r2SCAN+rVV10 gives NaMn2AsTe in P2_1/m a mass density of 4.65 g/cm3, an E_hull (compound itself excluded from the hull) of 31 meV atom⁻¹ and a cohesive energy of 3.36 eV atom⁻¹. DFT (r2SCAN) gives LiIn2 in P6_3/mmc a mass density of 5.09 g/cm3, a cohesive energy of 2.26 eV atom⁻¹ and a D(E_F) of 0.31 per eV per atom.